First-principles data

CO on Si(110) terminated by one H atom per surface Si atom, intact molecule, surface coverage 0.80 nm^-2 by RPBE-D3//r2SCAN+rVV10 (remark: not checked against measurements) => adsorption energy (negative if bound) -0.10 eV
SiBr$_4$ on clean α-Al$_2$O$_3$(0001), intact molecule, surface coverage 0.73 nm^-2 by RPBE-D3//r2SCAN+rVV10 (remark: not checked against measurements; at best metastable, as a reacted form is lower in r2SCAN+rVV10) => adsorption energy (negative if bound) -0.74 eV
CF$_2$ adsorbed on the clean m-HfO$_2$($\bar{1}$11) surface, intact molecule, surface coverage 0.76 nm^-2 by rev-vdW-DF2//r2SCAN+rVV10 (remark: not checked against measurements; at best metastable, as a reacted form is lower in r2SCAN+rVV10) => adsorption energy (negative if bound) -1.75 eV
H$_2$ on β-Si$_3$N$_4$(0001) with surface coverages of 6.0 NH$_2$/nm² and 6.0 NH/nm², intact molecule, surface coverage 0.67 nm^-2 by ωB97M-V//r2SCAN+rVV10 (remark: not checked against measurements) => adsorption energy (negative if bound) -0.07 eV
CF$_3$COOH adsorbate on a hydroxylated monoclinic ZrO$_2$($\bar{1}$11) surface with a bridging OH coverage of 4.5 per nm², intact molecule, surface coverage 0.75 nm^-2 by rev-vdW-DF2//r2SCAN+rVV10 (remark: not checked against measurements; at best metastable, as a reacted form is lower in r2SCAN+rVV10; a bond of the surface opens) => adsorption energy (negative if bound) -1.19 eV
SiH$_2$F$_2$ adsorbed on C49 TiSi$_2$(021) with Si termination (a < c < b setting) by rev-vdW-DF2 (remark: this method missed its lab check; some starts fell apart, so it may be short-lived) => adsorption energy (negative if bound) -0.22 eV, formation energy (against HF(g), SiH4(g) and H2(g)) -2.70 eV
HfI$_4$ on NH-terminated TiN(111), with 1 ML NH in the next-layer N sites, intact molecule, surface coverage 1.08 nm^-2 by vdW-DF2 (remark: not checked against measurements; an idealized termination) => adsorption energy (negative if bound) -0.58 eV
NF3 adsorbed on bare β-Ga2O3(010), coverage 0.73 per nm², intact by HSE06-D3//r2SCAN+rVV10 (remark: not checked against measurements; the surface is metastable, as it has a lower form; at best metastable, as a reacted form is lower in r2SCAN+rVV10) => adsorption energy (negative if bound) -0.36 eV
C$_6$H$_6$ adsorbed on the Cu(111) surface by rev-vdW-DF2 (remark: this method missed its lab check) => adsorption energy (negative if bound) -0.57 eV, formation energy (against CH4(g) and H2(g)) 5.79 eV
MoOCl$_4$* on Si-terminated tetragonal MoSi$_2$(112) precovered with 16.9 Si*/nm², slab cell with a surface area of 1.24 nm² by RPBE//rev-vdW-DF2 (remark: the same calculation in rev-vdW-DF2 missed its lab check on clean surfaces; the surface itself rearranges; the layer rearranges into a lower form than its reference; the layer has a lower arrangement that the search missed) => adsorption energy (negative if bound) -1.14 eV
CH$_2$CCHC(CH$_2$)OH adsorbate on a Sc/Si-terminated ScSi(010) slab (bulk axes c < a < b) by rev-vdW-DF2 (remark: this method missed its lab check) => adsorption energy (negative if bound) -2.97 eV, formation energy (against CH4(g), H2O(g) and H2(g)) 4.79 eV
WF$_6$ on the 2×1 Ge(100) surface, each dimer half OH- and half H-terminated, with the OH ends all on one side of the row, intact molecule, surface coverage 0.78 nm^-2 by HSE06-D3//r2SCAN+rVV10 (remark: not checked against measurements) => adsorption energy (negative if bound) -0.81 eV
CpH adsorbed on Si-terminated NbSi2(10-12) by optB88-vdW//rev-vdW-DF2 (remark: the same calculation in rev-vdW-DF2 missed its lab check) => adsorption energy (negative if bound) -1.34 eV, formation energy (against CH4(g) and H2(g)) 4.63 eV
MoF$_4$ adsorbed on the Mo(110) surface by r2SCAN+rVV10//rev-vdW-DF2 (remark: the same calculation in rev-vdW-DF2 missed its lab check) => adsorption energy (negative if bound) -4.50 eV, formation energy (against Mo(s), HF(g) and H2(g)) -4.50 eV
EtSH adsorbed on GaN(0001), with OH on three in four of the top Ga atoms and H2O on the rest, intact molecule, surface coverage 0.95 nm^-2 by ωB97M-V//r2SCAN+rVV10 (remark: not checked against measurements; the slab has an unscreened polarization field; the surface is metastable, as it has a lower form) => adsorption energy (negative if bound) -0.47 eV
C(CH$_2$)CHCHCHCH ring adsorbed on the silicon-terminated (210) face of HfSi (axes ordered b < c < a) by optB88-vdW//rev-vdW-DF2 (remark: the same calculation in rev-vdW-DF2 missed its lab check) => adsorption energy (negative if bound) -2.45 eV, formation energy (against CH4(g) and H2(g)) 5.32 eV
clean NiSi(010) with adsorbed HCHO, face indexed in Pnma with b the shortest axis, intact molecule, surface coverage 0.89 nm^-2 by vdW-DF2 (remark: not checked against measurements; the thin slab distorts; the surface is metastable, as it has a lower form) => adsorption energy (negative if bound) -1.96 eV
WF$_6$ adsorbed on the clean RuAl(110) surface, intact molecule, surface coverage 1.00 nm^-2 by rev-vdW-DF2 (remark: the same calculation in r2SCAN+rVV10 missed its lab check; partly dissociated, with a bond stretched by over 18%; at best metastable, as a reacted form is lower in r2SCAN+rVV10) => adsorption energy (negative if bound) -1.58 eV
iPrOH adsorbed on a free sheet of graphene, intact molecule, surface coverage 0.77 nm^-2 by RPBE-D3//r2SCAN+rVV10 => adsorption energy (negative if bound) -0.28 eV
O2 adsorbed on bare InP(110), coverage 0.68 per nm², intact by HSE06-D3//r2SCAN+rVV10 (remark: the same calculation in r2SCAN+rVV10 missed its lab check; a bond of the surface opens) => adsorption energy (negative if bound) -0.76 eV
H$_2$S bound to hydroxylated bixbyite-phase In$_2$O$_3$(111), areal density of bridging OH 3.4/nm², intact molecule, surface coverage 0.56 nm^-2 by ωB97M-V//r2SCAN+rVV10 (remark: not checked against measurements; at best metastable, as a reacted form is lower in r2SCAN+rVV10) => adsorption energy (negative if bound) -0.52 eV
WF6 adsorbed on bare In0.5Ga0.5As(110), coverage 0.69 per nm², intact by HSE06-D3//r2SCAN+rVV10 (remark: the same calculation in r2SCAN+rVV10 missed its lab check; the alloy is an ordered stand-in) => adsorption energy (negative if bound) -0.73 eV
RuCp2 adsorbed on bare α-MoO3(010), intact molecule, surface coverage 0.77 nm^-2 by RPBE-D3//r2SCAN+rVV10 (remark: not checked against measurements; the gap nearly closes, so it's sensitive to the cell and method) => adsorption energy (negative if bound) -0.77 eV
HCOOH adsorbed on the W(110) surface by rev-vdW-DF2 (remark: this method missed its lab check) => adsorption energy (negative if bound) -1.81 eV, formation energy (against H2O(g), CH4(g) and H2(g)) 0.16 eV